crystal & system & method & remark & result \\
\hline
a-SiO2 with 2.1 OSiMe3/nm² and 2.1 OH/nm² & etch step (*O)3Si(OH) + HF(g) + NH3(g) → (*O)2SiF(OH) + *OH + NH3(g) (HF breaking the Si-O back bond, with NH3 as the proton's relay), Si site with initial Si-O bond lengths of 1.60, 1.61, 1.62 and 1.65 Å, cleavage of the 1.61 Å bond, 1.45 nm² surface cell & transition-state theory on RPBE//r2SCAN+rVV10 & r2SCAN+rVV10 missed its lab check on barriers; a lower path may exist; a proton is already shared or passed in the adsorbed state; one patch of a glass that a learned potential made; one site of one small amorphous model; the products lie above the transition state & log₁₀[k(25 °C)/s⁻¹] for reaction from the adsorbed complex -10.9; log₁₀[k(250 °C)/s⁻¹] for reaction from the adsorbed complex -0.4 \\
Si-O scission by OH⁻(aq) in SiF3-OAl(OH)2(H2O) (Al silicate cluster) & 3 additional explicit H₂O, etchant at 1 mol L⁻¹, associative reaction path & LC-ωPBE-D3(BJ)/SMD//B3LYP-D4 & this method missed its lab check; includes the metal's uptake of water; the metal may hold too few waters; forms with a further bridge, which can be much lower, were left out & G(INT3, adduct) − G(separated reactants) at 25 °C -66.8 kJ/mol; Gibbs free energy change from the separated reactants to the product complex at 25 °C -60.8 kJ/mol \\
aqueous-phase Si–O bond cleavage by H2O in a Si(CH3)(OH)2-OSiH3 cluster model of low-k organosilicate glass & 6 additional explicit water molecules, pure water, associative mechanism & LC-ωPBE-D3(BJ)/SMD//B3LYP-D4 & this method missed its lab check & Gibbs energy of activation at 25 °C taken as the largest increase from the reactants or any preceding minimum 101.8 kJ/mol; log10 of the Eyring rate constant per bond (s⁻¹) in pure water at 25 °C -5.0 \\
otherwise unpassivated InN(11-20) surface & reaction H2O(g) + H* → OH* + H2(g) (exchange with a surface group; the molecule's H atom bonds to the surface group's H atom, and the rest of the molecule stays on the surface) at a surface In atom, 1.40 nm² slab cell & HSE06-D3(BJ)//r2SCAN+rVV10 & not checked against measurements; a higher saddle may lie on the way; the barrier may be largely the molecule's release from another site; the saddle covers only part of the step & transition-state energy relative to the adsorbed state 1.61 eV; energy of the transition state above the separated reactants 0.15 eV; backward barrier from the adsorbed products 0.00 eV; Ea,overall incl. desorption (largest energy increase from any state to a later one) 1.78 eV \\